Calculated properties

Within DFT (r2SCAN), ScGaMoO6 in P42nm is found to have a Bader partial charge averaged over Sc sites of 2.14 e, a Bader partial charge averaged over Ga sites of 2.05 e, a Bader partial charge averaged over Mo sites of 2.92 e and a Bader partial charge averaged over O sites of -1.19 e.
Within DFT (r2SCAN), CsTlSO4 in Cmcm, No. 63 is found to have an average volume per atom of 19.7 A^3/atom.
Within DFT (r2SCAN), BaNi2SbAs in I4mm, No. 107 is found to have a reflectance at 450 nm of 29 %, a reflectance at 550 nm of 35 %, a reflectance at 633 nm of 41 % and a reflectance at 650 nm of 42 %.
Within DFT (r2SCAN), Yb(NH2)2 in I41/amd is found to have an Yb 5d projected DOS at the Fermi level (states/eV per Yb atom) of 0.028, an Yb 4f projected DOS at the Fermi level (states/eV per Yb atom) of 2.66, a N 2p projected DOS at the Fermi level (states/eV per N atom) of 0.016 and a H 1s projected DOS at the Fermi level (states/eV per H atom) of 0.007.
the Mn-Pt-Cu compound MnPtCu2 in I-4m2, No. 119 was studied in DFT (r2SCAN), where its net magnetization equals 0.00 μB per atom.
Cr4GeSiC2 in P-6m2, No. 187 was studied in DFT (r2SCAN), where its Cr 3d electron count per atom (filled states) equals 5.1, its occupied Cr 3d band centre relative to E_F equals -2.71 eV, its Ge 4s electron count per atom (filled states) equals 1.4, its occupied Ge 4s band centre relative to E_F equals -9.10 eV, its Ge 4p electron count per atom (filled states) equals 2.8 and its occupied Ge 4p band centre relative to E_F equals -4.03 eV.
Within r²SCAN+U+rVV10, NaMnSn2Cl8 in P2/m is found to have an average volume per atom of 26.1 A^3/atom.
Within DFT (r2SCAN), ScMnRu2 in P4/mmm is found to have a free-carrier plasma energy without interband screening of 5.93 eV, a minimum principal-axis bare plasma energy ħω_p,min of 5.77 eV, a ħω of the lowest plasmon of 11.06 eV, a localized surface plasmon resonance quality factor −ε_1/ε_2 at 633 nm of 0.09, a solar absorptance α_s (opaque) of 39 % and a daylight transmission at 10 nm thickness of 25 %.
Within hybrid DFT (HSE06), thallium mercury plutonium sulfide (Tl2HgPuS4) in P2/m, No. 10 is found to have a calculated bandgap of 0.77 eV.
Zr2Te4O11Cl2 in P-1, No. 2 was studied in r²SCAN+rVV10, where its 45 component of the elastic stiffness tensor in Voigt notation equals -1.6 GPa, its 46 component of the elastic stiffness tensor in Voigt notation equals 3.3 GPa and its 56 component of the elastic stiffness tensor in Voigt notation equals 5.8 GPa.
CsK(ClO4)2 in R-3m, No. 166 was studied in DFT (r2SCAN), where its ratio of bulk modulus to shear modulus equals 2.63, its speed of sound (longitudinal) equals 2.87 km s⁻¹, its transverse sound velocity equals 1.44 km s⁻¹, its mean sound speed equals 1.62 km s⁻¹, its Debye characteristic temperature equals 187 K and its minimum lattice thermal conductivity κ_min equals 0.48 W m⁻¹ K⁻¹.
Within DFT (r2SCAN), Ca2RhPt3Ge4 in P-4m2 is found to have a Ge 4p electron count per atom (filled states) of 3.0 and an occupied Ge 4p band centre relative to E_F of -3.96 eV.